Task: estimate the r²SCAN+rVV10 result for the reaction Ru(dmbd)(CO)3 → Ru(dmbd)(CO)2* + CO (Ru(dmbd)(CO)3 = tricarbonyl(2,3-dimethylbutadiene)ruthenium) on β-Si₃N₄(0001) terminated with 6.0 Cl/nm² and 6.0 NH/nm² (1.50 nm² supercell).
Answer: Bader charge of the reacting Cl atom at the transition state -0.79 e, Bader charge of the reacting Ru atom at the transition state 0.80 e and Bader charge of the reacting C atom at the transition state 1.12 e

Q: What does r²SCAN+rVV10 give for the reaction Ru(dmbd)(CO)3 → Ru(dmbd)(CO)2* + CO (Ru(dmbd)(CO)3 = tricarbonyl(2,3-dimethylbutadiene)ruthenium) on chlorinated monoclinic HfO2(-111), with 2.3 terminal Cl and 6.9 bridging Cl per nm² (1.31 nm² cell) (remark: includes the strain of a crowded layer)?
A: The Bader charge of the reacting Cl atom at the transition state is -0.68 e, the Bader charge of the reacting Ru atom at the transition state is 0.83 e and the Bader charge of the reacting C atom at the transition state is 1.11 e.